Computed values

compound	symmetry	system	theory	QTAIM charge of the Re atom with the defect in the +2 charge state [e]	QTAIM charge of the Re atom with the defect in the +1 charge state [e]	QTAIM charge of the Re atom with the defect in the 0 charge state [e]	QTAIM charge of the Re atom with the defect in the -1 charge state [e]
InAl3As4	P-43m	Re on Al's site, an ordered alloy	DFT-r2SCAN	0.59	0.53	0.44	0.33